First-principles data

Nb10Ge6N [P-31m]; DFT (r2SCAN); electric field gradient V_zz at Ge: 9.69 ×10²¹ V/m²; Ge quadrupolar asymmetry parameter η_Q: 0.83; Ge quadrupolar coupling constant C_Q (absolute value): 45.9 MHz; highest NQR transition frequency for Ge: 7.20 MHz; electric field gradient V_zz at N: -0.09 ×10²¹ V/m²; N quadrupolar asymmetry parameter η_Q: 0.00
B2Co5Mn2Si [P4/mbm]; DFT (r2SCAN); 11 component of the elastic stiffness tensor in Voigt notation: 384 GPa; 12 component of the elastic stiffness tensor in Voigt notation: 145 GPa; 13 component of the elastic stiffness tensor in Voigt notation: 174 GPa; 33 component of the elastic stiffness tensor in Voigt notation: 362 GPa; 44 component of the elastic stiffness tensor in Voigt notation: 172 GPa; 66 component of the elastic stiffness tensor in Voigt notation: 123 GPa
AsPtTm [P6_3/mmc]; DFT (r2SCAN); plasma energy: 3.27 eV; square root of the mean-square Fermi velocity: 6.25 ×10⁵ m/s; figure of merit ρ_0λ: 30.0 ×10⁻¹⁶ Ω m²; ω_p,min: 2.73 eV; maximum plasma energy ħω_p: 4.15 eV; electrical resistivity times electron mean free path (ρ·λ) for transport along the best axis: 17.7 ×10⁻¹⁶ Ω m²
MoPd4Pt3 [Pmmn]; DFT (r2SCAN); average QTAIM charge of Mo: 1.27 e; average QTAIM charge of Pd: -0.06 e; average QTAIM charge of Pt: -0.34 e